DFT results

Formula; Symmetry; System; Method; Remark; Result
InFeF6; P-1; uniaxially strained by -0.5% along [11-20]; HSE; -; "ω_max(Γ) of the simulation cell 636.5 cm⁻¹; highest spin moment of any atom 4.290 Bohr magnetons"
MgCdZn2Te4; P-42m; -; r²SCAN; -; ω_max(Γ) of the simulation cell 264.9 cm⁻¹
BaPb3Sb2O; I4mm; -; HSE; -; ω_max(Γ) of the simulation cell 273.0 cm⁻¹
Fr2KBr3; P-3m1; -; r²SCAN; -; ω_max(Γ) of the simulation cell 121.9 cm⁻¹
CsKPdBr4; I-4m2; -; HSE; -; "ω_max(Γ) of the simulation cell 248.1 cm⁻¹; formation energy referenced to the I4/mmm phases of Cs2PdBr4 and K2PdBr4 14.80 meV per atom"
Fr2CuAgS3O; Cm; -; PET-MAD-S 1.6 (machine-learned potential); doubtful: it relaxed to a cell whose proportions differ from the given one's by over 8%; ω_max(Γ) of the simulation cell 572.8 cm⁻¹
Zn2SeSF2; P1; -; GGA-PBEsol; -; "ω_max(Γ) of the simulation cell 502.2 cm⁻¹; formation energy referenced to the C2 phases of ZnSeF and ZnSF 3.779 meV per atom"
Tl2PtBr5Cl; I4mm; -; PET-OMAD-S (machine-learned potential); -; ω_max(Γ) of the simulation cell 315.5 cm⁻¹
CdZn2Se2S; Cc; -; HSE; -; "ω_max(Γ) of the simulation cell 300.2 cm⁻¹; formation energy referenced to the Cc phases of CdZn2Se3 and CdZn2S3 1.344 meV per atom"
Ge; Cmcm; -; r²SCAN; -; ω_max(Γ) of the simulation cell 295.5 cm⁻¹
CaAu2In; I4/mmm; -; HISS; doubtful: the cells may differ in a second way, such as a distortion that only some of them made, so their differences needn't come from the stated change; ω_max(Γ) of the simulation cell 210.0 cm⁻¹
CsK3Ag2Sb2; Pm; -; HSE; -; "ω_max(Γ) of the simulation cell 186.8 cm⁻¹; formation energy referenced to the Cmcm phases of K2AgSb and Cs2AgSb 12.99 meV per atom"